At the dielectric-dependent r2SCAN hybrid on r2SCAN geometries level, Mg replacing Ga at a full screw dislocation in cubic gallium arsenide in F-43m (Burgers vector 1/2⟨110⟩, line along ⟨110⟩, core structure: glide set, reconstructed with a double period, one defect per 16.0 Å of line) (remark: the same calculation in r2SCAN missed its lab check in Si) shows a defect–dislocation binding energy for q = -1, positive for attraction of 0.53 eV.
According to r²SCAN, Te dopant on the Si lattice site at the positive (interstitial) Frank partial in cubic silicon in Fd-3m (Burgers vector 1/3⟨111⟩, line along ⟨110⟩, fault plane (111), core structure: 5/7 ring, with every atom fourfold, one defect per 15.4 Å of line) (remark: this method missed its lab check) has a defect–dislocation binding energy at midgap EF, q = +1 at the core and q = +2 in the bulk, positive for attraction of 1.07 eV, a defect–dislocation binding energy for q = +2, positive for attraction of 0.71 eV, a defect–dislocation binding energy for q = +1, positive for attraction of 1.11 eV and a defect–dislocation binding energy for q = 0, positive for attraction of 1.42 eV.